Simulation summary

RPA+rSE@PBEsol//r2SCAN+rVV10 predicts that SiMe3Cl adsorbed on amorphous Al2O3 with 7.2 OH per nm² (molecular adsorption, coverage 0.90 nm⁻²) (remark: not checked against measurements; one small patch, and a learned potential made the glass; the surface is metastable, as it has a lower form; at best metastable, as a reacted form is lower in r2SCAN+rVV10) has an adsorption energy (negative if bound) of -0.65 eV. r2SCAN+rVV10 gives the reaction PH2(tBu) → C4H10P* + H* (by P-H scission, with the H going to the surface's O, opening one of the surface's Si-O bonds; PH2(tBu) = (tert-butyl)phosphine) on OH-terminated amorphous SiO<sub>2</sub> (4.1 OH nm⁻²) (supercell area of 1.45 nm²) (remark: this method missed its lab check on barriers; a lower path may exist; one patch of a glass that a learned potential made; the slab has a lower form) an activation barrier (from the adsorbed state) of 2.49 eV and a transition-state energy (relative to the separated reactants) of 1.64 eV. LAK on r2SCAN geometries gives the 24 In atoms in non-crystalline InGaZnO<sub>4</sub> (defect-free, melt-quenched sample 7) (remark: such values missed their lab check, which had only other elements; a learned potential made the glass) a mean size of the quadrupole coupling C_Q of ¹¹⁵In (over all) of 200 MHz, a mean size of the quadrupole coupling C_Q of ¹¹⁵In (over the 12 bonded to 5 O) of 181 MHz and a mean size of the quadrupole coupling C_Q of ¹¹⁵In (over the 10 bonded to 6 O) of 219 MHz. a collision-limit estimate on ωB97M(2)//PBE0-D3(BJ) gives the gas-phase reaction GeH3(OH) → GeH2(OH) + H (remark: not checked against measurements) a log10 of an upper bound on the high-pressure rate constant in s⁻¹ (200 °C) of -21.7, a log10 of an upper bound on the high-pressure rate constant in s⁻¹ (300 °C) of -15.0 and a log10 of an upper bound on the high-pressure rate constant in s⁻¹ (400 °C) of -10.2. transition-state theory with Eckart tunneling on PW6B95-D3(BJ)//ωB97X-D3(BJ) gives the gas-phase ligand exchange ScCl3 + SiH2Cl2 → ScHCl2 + SiHCl3 (remark: not checked against measurements; in ωB97M-V at 300 °C it's limited by the products' separation, so only an upper bound) a log10 of the rate constant in cm³ molecule⁻¹ s⁻¹ (100 °C, high-pressure limit) of -27.1, a log10 of the rate constant in cm³ molecule⁻¹ s⁻¹ (200 °C, high-pressure limit) of -23.2, a log10 of the rate constant in cm³ molecule⁻¹ s⁻¹ (300 °C, high-pressure limit) of -20.7 and a log10 of the rate constant in cm³ molecule⁻¹ s⁻¹ (400 °C, high-pressure limit) of -18.9. r2SCAN+rVV10 predicts that Ca and Hf co-doped wurtzite GaN (16.7% and 16.7% of cation sites, respectively) ((0001) film, -2% epitaxial strain, one Ga<sub>32</sub>Ca<sub>8</sub>Hf<sub>8</sub>N<sub>48</sub> SQS supercell) has a mean Bader charge of Ga of 1.63 e, a mean Bader charge of Ca of 1.44 e, a mean Bader charge of Hf of 2.30 e and a mean Bader charge of N of -1.71 e. HSE06 on r2SCAN geometries gives an O atom (neighbours Zn at 1.93 Å (which has 3 O), In at 2.06 Å (5 O), Zn at 2.08 Å (4 O); 2.64 Å from the defect) at an O vacancy (charge +1; the missing O was bonded to 3 In and 1 Zn; nearest metals Zn at 1.8 Å, In at 2.1 Å, In at 2.1 Å, In at 2.9 Å and In at 3.1 Å) in In-Zn-O in the amorphous phase (In:Zn at. ratio 1:1) (remark: a learned potential made the glass; it may ionize in a larger cell; this form is never the stable one in HSE06) a net s spin on the atom (in its PAW sphere) of 0.004 electrons and a net p spin on the atom (in its PAW sphere) of 0.069 electrons. scalar-relativistic r2SCAN gives an isolated system of one neutral boron atom and one neutral potassium atom (pair potential normalized to the Coulomb repulsion of the bare nuclei, lowest electronic state obtained) (remark: not checked against measurements) a screening function (2.2 Å apart) of -0.00104. ωB97M-V//ωB97X-D3(BJ) gives the gas-phase dissociative electron attachment e⁻ + SiH2Br2 → SiH2Br + Br⁻ (remark: not checked against measurements) a thermochemical threshold energy at 0 K of 0.68 eV. DLPNO-CCSD(T)/CBS//B3LYP-D4 plus ωB97M-V/SMD solvation gives the reaction SiF(GeH<sub>3</sub>)<sub>3</sub> + H<sub>2</sub>O → SiF(OH)(GeH<sub>3</sub>)<sub>2</sub> + GeH<sub>4</sub> in aqueous solution (in pure water, 1 M undissociated molecules, continuum solvation only) (remark: checked against only a few measurements) a Gibbs energy of reaction at 25 °C of -82.4 kJ/mol. rev-vdW-DF2 gives an ordered monolayer of the carboxylic acid C9H18O2 (R-COOH → RCOO* + ½ H2, R = octyl) on adsorbate-free Cu(100) surface (4.51 molecules/nm², 2 per cell) (remark: not checked against measurements) a reaction energy per molecule (from the uncoated surface and the gas, negative if favourable) of -1.53 eV, a reaction energy per area (from the uncoated surface and the gas, negative if favourable) of -6.9 eV/nm² and a work function of the uncoated surface of 4.81 eV. r2SCAN-D4/SMD//B3LYP-D4 predicts that the aqueous cleavage of the Hf-O bond of Hf(OH)3-OY(OH)2(H2O) (a cluster model of doped or mixed HfO2) by HF2⁻ (3 added explicit waters, c(etchant) = 1 mol/L, via initial addition of the new group to the metal) (remark: this method missed its lab check; includes the metal's uptake of water; the metal may hold too few waters; forms with a further bridge, which can be much lower, were left out) has a Gibbs energy of the reactant complex relative to the separated reactants (25 °C) of -98.3 kJ/mol, a Gibbs energy of the first transition state relative to the separated reactants (Hf-F forms, 25 °C) of -70.0 kJ/mol, a Gibbs energy of the first intermediate relative to the separated reactants (with the bond whole and a new group other than water on the metal, 25 °C) of -143.9 kJ/mol, a Gibbs energy of the second transition state relative to the separated reactants (H transfer, 25 °C) of -115.2 kJ/mol, a Gibbs energy of the second intermediate relative to the separated reactants (with the bond whole and a new group other than water on the metal, 25 °C) of -116.5 kJ/mol and a Gibbs energy of the product complex relative to the separated reactants (25 °C) of -153.5 kJ/mol. DLPNO-CCSD(T)/CBS//B3LYP-D4 plus ωB97M-V/SMD solvation with no outer waters predicts that the ligand-exchange equilibrium [TaF<sub>2</sub>(OH)<sub>4</sub>]⁻ + HF ⇌ [TaOF<sub>3</sub>(OH)(H<sub>2</sub>O)]⁻ + H<sub>2</sub>O in water (remark: not checked against measurements, and ωB97M-V/SMD's mean absolute error on binding constants is 8.1 log units) has a log10 of the equilibrium constant at 25 °C of 13.4. GGA-PBEsol predicts that NiGe2 [Cmce] (r2SCAN structure, axes c < b < a) has a ballistic conductance per area (across the (001) plane) of 0.657 ×10¹⁵ S/m², a ballistic conductance per area (across the (100) plane) of 0.392 ×10¹⁵ S/m², a ballistic conductance per area (across the (010) plane) of 0.654 ×10¹⁵ S/m², a ballistic conductance per area (across the (110) plane) of 0.630 ×10¹⁵ S/m², a ballistic conductance per area (across the (101) plane) of 0.637 ×10¹⁵ S/m² and a ballistic conductance per area (across the (011) plane) of 0.691 ×10¹⁵ S/m². HSE06-D3//r2SCAN+rVV10 predicts that TiCl4 adsorbed on fluorinated anatase TiO2(101), with 5.2 terminal F and 5.2 bridging F per nm² (coverage 0.86 per nm², intact) (remark: not checked against measurements) has an adsorption energy (negative if bound) of -0.55 eV. rev-vdW-DF2 gives an ordered monolayer of the thiol C18H38S (R-SH → RS* + ½ H2, R = octadecyl) on clean TiN(100) (3.74 molecules/nm², 1 per cell) (remark: not checked against measurements) a reaction energy per molecule (from the uncoated surface and the gas, negative if favourable) of -2.56 eV, a reaction energy per area (from the uncoated surface and the gas, negative if favourable) of -9.6 eV/nm² and a work function of the uncoated surface of 3.20 eV. DFT-LDA gives t-ZrO<sub>2</sub>:Lu (P42/nmc) with 6.25% Lu on the cation sublattice and 1.56% charge-compensating V_O on the O sublattice (epitaxially strained to the (111) plane of the polar phase at -2% biaxial strain, in its own lowest-energy orientation, single Zr<sub>30</sub>Lu<sub>2</sub>O<sub>63</sub> SQS) (remark: not checked against measurements) a mean optical permittivity of 5.53. B2GP-PLYP-D3(BJ)//ωB97X-D3(BJ) predicts that the gas-phase dissociative ionization e⁻ + RhCp(CO)2 → RhCp(CO) + CO⁺ + 2 e⁻ (remark: not checked against measurements; a ground state's spin is unsure) has a thermochemical threshold energy at 0 K of 16.55 eV. scalar-relativistic CCSD(T) gives an isolated system of one neutral iridium atom and one neutral lead atom (lowest-energy electronic solution found, vs. two non-interacting atoms) (remark: not checked against measurements; lacks spin-orbit coupling, which matters here; less sure, as one determinant describes the pair poorly) an interaction energy (2.4 Å apart) of -3.263 eV. r²SCAN predicts that HfO<sub>2</sub>:In (Pca2₁, 6.25% cation-site substitution, 1.56% of O sites vacant for charge balance) (stress-free, one Hf<sub>30</sub>In<sub>2</sub>O<sub>63</sub> SQS, monodomain, 1 = long axis, 3 = polarization direction with fluorite as the nonpolar reference) (remark: not checked against measurements) has a piezoelectric constant e33 of -1.09 C/m², a piezoelectric constant e31 of -1.63 C/m², a piezoelectric constant e32 of -1.23 C/m², a piezoelectric constant e15 of -0.20 C/m² and a piezoelectric constant e24 of 0.59 C/m². HSE gives Hf-site Mg paired with O-site N (MgHf–NO) in hafnium zirconate (HfZrO<sub>4</sub>) [Pc] (alloy with ordered site occupancies, energetically preferred defect structure taken separately for each charge) (remark: not checked against measurements) a change in formation energy at a hydrostatic volume change of -1.5% (charge +3, Fermi level at the valence band top) of 140 meV, a change in formation energy at a hydrostatic volume change of +1.5% (charge +3, Fermi level at the valence band top) of -161 meV, a change in formation energy at -2% biaxial strain in the (001) plane (charge +3, Fermi level at the valence band top) of 179 meV, a change in formation energy at +2% biaxial strain in the (001) plane (charge +3, Fermi level at the valence band top) of -274 meV, a change in formation energy at -1% strain under uniaxial stress along [100] (charge +3, Fermi level at the valence band top) of 63 meV and a change in formation energy at +1% strain under uniaxial stress along [100] (charge +3, Fermi level at the valence band top) of -66 meV. PBE0-D3(BJ)/SMD//B3LYP-D4 predicts that Zr–N bond scission by HCl(aq) in the Zr(OH)<sub>3</sub>-NH<sub>2</sub> cluster model of an oxidized Zr nitride surface (extra explicit H2O: 3, etchant: 1 mol/L, preassociated, pathway: metal binds incoming ligand first) (remark: this method missed its lab check; the metal has fewer neighbors than in many solids, so may react far more easily than its film; the metal may hold too few waters; ωB97M-V's barriers on metals are below measured ones) has a Gibbs energy barrier at 25 °C (largest rise from the reactants or any minimum reached first) of 51.8 kJ/mol and a log10 of the Eyring rate per bond in s⁻¹ (25 °C, 1 mol/L of preassociated etchant) of 3.7. HSE predicts that a stack of monoclinic ZrO2(010) between TiN(001) electrodes with 5.5 more O per nm² (remark: one small model of the interface) has a number of Bader electrons gained by the electrode per interface area of -6.41 per nm². r2SCAN with semicore states gives an O atom (bonded to 1 In, 2 Ga and 1 Zn at 1.91 to 2.21 Å) in amorphous oxide with a metal composition of In:Ga:Zn = 1:2:1 (defect-free, melt-quenched sample 1) (remark: such values missed their lab check; a learned potential made the glass) a quadrupole coupling C_Q of ¹⁷O of 2.98 MHz.